Calculations on Co in an interstitial position in ordered Cd₀.₂₅Zn₀.₇₅Se (space group P4̄3m, #215) with the study of a defect (r2SCAN, against HSE06's band edges) yield a defect formation energy E_f (EF at midgap, most favorable chemical potentials) of 1.66 eV and a formation energy of the interstitial with the Fermi level at midgap, referenced to the pure element of 1.66 eV.
With the study of a defect (r2SCAN+rVV10, against HSE06's band edges), we obtain for Zn on In's site in In4Sb3As (space group P-43m) a defect formation energy E_f (EF at midgap, most favorable chemical potentials) of 0.28 eV.
Calculations on Al in an interstitial position in Bi₂ZrO₅ (space group Pnma, #62) with the study of a defect (r2SCAN, against HSE06's band edges) yield a defect formation energy E_f (EF at midgap, most favorable chemical potentials) of 1.84 eV and a formation energy of the interstitial with the Fermi level at midgap, referenced to the pure element of -3.33 eV.
Calculations on a P substitutional on S in anorpiment (arsenic trisulfide) (space group P1̄, #2) with the study of a defect (r2SCAN+rVV10, against HSE06's band edges) yield a defect formation energy E_f (EF at midgap, most favorable chemical potentials) of 1.76 eV.
With the study of a defect (r2SCAN, against HSE06's band edges, with one trapped carrier's self-interaction removed), we obtain for a K substitutional on Ca in CaTi₂O₅ (space group Pmmn, #59) a defect formation energy E_f (EF at midgap, most favorable chemical potentials) of 1.29 eV and an E_form (lowest-energy defect site, midgap EF, growth conditions favouring the defect) of 1.29 eV.
With the study of a defect (r2SCAN+rVV10, against HSE06's band edges), we obtain for H in an interstitial position in MgSc₂Te₄ (space group Fd3̄m, #227) a defect formation energy E_f (EF at midgap, most favorable chemical potentials) of 1.72 eV.
Calculations on a vanadium substitutional on Si in pyrite-type SiN₂ with the study of a defect (r2SCAN, against HSE06's band edges) yield a defect formation energy E_f (EF at midgap, most favorable chemical potentials) of 0.81 eV.
Calculations on Na in an interstitial position in PdSiSe₃ (space group C2/m, #12) with the study of a defect (r2SCAN+rVV10, against HSE06's band edges) yield a defect formation energy E_f (EF at midgap, most favorable chemical potentials) of 0.64 eV and a formation energy of the interstitial with the Fermi level at midgap, referenced to the pure element of -1.54 eV.
Calculations on Pt on Ge's site in MgGeAs2 (space group I-42d) with the study of a defect (r2SCAN, against HSE06's band edges, with one trapped carrier's self-interaction removed) yield a defect formation energy E_f (EF at midgap, most favorable chemical potentials) of 2.80 eV.
With the study of a defect (r2SCAN, against HSE06's band edges), we obtain for Mg in an interstitial position in CuGaOS (space group P2₁/c, #14) a defect formation energy E_f (EF at midgap, most favorable chemical potentials) of 3.88 eV and a formation energy of the interstitial with the Fermi level at midgap, referenced to the pure element of 0.04 eV.
Calculations on a N substitutional on O in C₅H₈O₄ (space group P2₁/c, #14) with the study of a defect (r2SCAN+rVV10, against HSE06's band edges) yield a defect formation energy E_f (EF at midgap, most favorable chemical potentials) of 2.52 eV.
Calculations on Br in an interstitial position in SnSe₅ (space group C2/m, #12) with the study of a defect (r2SCAN+rVV10, against HSE06's band edges) yield a defect formation energy E_f (EF at midgap, most favorable chemical potentials) of 0.31 eV and a formation energy of the interstitial with the Fermi level at midgap, referenced to the pure element of -0.77 eV.
Calculations on interstitial H in Zr6O11 (space group Pmm2) with the study of a defect (r2SCAN, against HSE06's band edges) yield a defect formation energy E_f (EF at midgap, most favorable chemical potentials) of -0.33 eV.
With the study of a defect (r2SCAN, against HSE06's band edges), we obtain for S in an interstitial position in ordered In₀.₅Al₀.₅N (space group Pmc2₁, #26) a defect formation energy E_f (EF at midgap, most favorable chemical potentials) of 5.00 eV and a formation energy of the interstitial with the Fermi level at midgap, referenced to the pure element of 3.59 eV.
With the study of a defect (r2SCAN, against HSE06's band edges), we obtain for Cu on Mg's site in MgBeSn2P4 (space group I-4) a defect formation energy E_f (EF at midgap, most favorable chemical potentials) of 0.35 eV and an E_form (lowest-energy defect site, midgap EF, growth conditions favouring the defect) of 0.35 eV.
Calculations on a B substitutional on Ge in Sn₃GeO₅ (space group P2₁, #4) with the study of a defect (r2SCAN, against HSE06's band edges, with one trapped carrier's self-interaction removed) yield a defect formation energy E_f (EF at midgap, most favorable chemical potentials) of 0.58 eV.
With the study of a defect (r2SCAN+rVV10, against HSE06's band edges), we obtain for O in an interstitial position in Ag₂HgGeTeS₃ (space group Cm, #8) a defect formation energy E_f (EF at midgap, most favorable chemical potentials) of 1.36 eV and a formation energy of the interstitial with the Fermi level at midgap, referenced to the pure element of -1.06 eV.
Calculations on interstitial Cu in SnTa2O6 (space group C2/c) with the study of a defect (r2SCAN, against HSE06's band edges, with one trapped carrier's self-interaction removed) yield a defect formation energy E_f (EF at midgap, most favorable chemical potentials) of 1.42 eV and a formation energy of the interstitial with the Fermi level at midgap, referenced to the pure element of 1.42 eV.
With the study of a defect (r2SCAN, against HSE06's band edges), we obtain for interstitial Fe in wolframite-type MgMoO4 (space group P2/c) a defect formation energy E_f (EF at midgap, most favorable chemical potentials) of -0.48 eV and a formation energy of the interstitial with the Fermi level at midgap, referenced to the pure element of -1.20 eV.
Calculations on Mg on Al's site in Ga2Al4O8(O2) (space group Pnnm) with the study of a defect (r2SCAN, against HSE06's band edges, with one trapped carrier's self-interaction removed) yield a defect formation energy E_f (EF at midgap, most favorable chemical potentials) of 0.45 eV.
With the study of a defect (r2SCAN, against HSE06's band edges), we obtain for interstitial Co in Ru2Si3 (space group Pbcn) a defect formation energy E_f (EF at midgap, most favorable chemical potentials) of 1.33 eV and a formation energy of the interstitial with the Fermi level at midgap, referenced to the pure element of 0.85 eV.
With the study of a defect (r2SCAN, against HSE06's band edges), we obtain for a Si substitutional on P in Na₂YSn(PO₄)₃ (space group Cc, #9) a defect formation energy E_f (EF at midgap, most favorable chemical potentials) of 1.28 eV.
With the study of a defect (r2SCAN, against HSE06's band edges), we obtain for a missing O atom in ordered Cd₀.₁₂₅Zn₀.₈₇₅O (space group Cm, #8) a defect formation energy E_f (EF at midgap, most favorable chemical potentials) of 0.52 eV.
With the study of a defect (r2SCAN+rVV10, against HSE06's band edges), we obtain for a Mo substitutional on Sn in Sn₃O₄ (tritin tetroxide) (space group P2₁/c, #14) a defect formation energy E_f (EF at midgap, most favorable chemical potentials) of 0.66 eV.
Calculations on a Mg substitutional on In in c-indium oxide with the study of a defect (r2SCAN, against HSE06's band edges, with one trapped carrier's self-interaction removed) yield a defect formation energy E_f (EF at midgap, most favorable chemical potentials) of 1.62 eV.
Calculations on a N substitutional on F in C₆O₂F₄ (fluoranil) (space group P2₁/c, #14) with the study of a defect (r2SCAN+rVV10, against HSE06's band edges) yield a defect formation energy E_f (EF at midgap, most favorable chemical potentials) of 2.87 eV.
Calculations on interstitial S in Mg2ZnO3 (space group P-3m1) with the study of a defect (r2SCAN, against HSE06's band edges) yield a defect formation energy E_f (EF at midgap, most favorable chemical potentials) of 6.13 eV and a formation energy of the interstitial with the Fermi level at midgap, referenced to the pure element of 5.41 eV.
Calculations on N in an interstitial position in bromellite (beryllium oxide) with the study of a defect (r2SCAN, against HSE06's band edges) yield a defect formation energy E_f (EF at midgap, most favorable chemical potentials) of 8.01 eV and a formation energy of the interstitial with the Fermi level at midgap, referenced to the pure element of 6.98 eV.
With the study of a defect (r2SCAN+rVV10, against HSE06's band edges), we obtain for Br in an interstitial position in HgGaSbTe (space group R3m, #160) a defect formation energy E_f (EF at midgap, most favorable chemical potentials) of 1.88 eV and a formation energy of the interstitial with the Fermi level at midgap, referenced to the pure element of 0.57 eV.
Calculations on Cu in an interstitial position in PtSi₆₄ (space group R3̄m, #166) with the study of a defect (r2SCAN, against HSE06's band edges) yield a defect formation energy E_f (EF at midgap, most favorable chemical potentials) of 1.10 eV and a formation energy of the interstitial with the Fermi level at midgap, referenced to the pure element of 1.00 eV.
Calculations on a Se self-interstitial in 3R-molybdenum diselenide with the study of a defect (r2SCAN+rVV10, against HSE06's band edges) yield a defect formation energy E_f (EF at midgap, most favorable chemical potentials) of 3.53 eV and a formation energy of the interstitial with the Fermi level at midgap, referenced to the pure element of 3.53 eV.
With the study of a defect (r2SCAN, against HSE06's band edges), we obtain for S in an interstitial position in baddeleyite-type hafnium oxide a defect formation energy E_f (EF at midgap, most favorable chemical potentials) of 4.96 eV and a formation energy of the interstitial with the Fermi level at midgap, referenced to the pure element of 4.96 eV.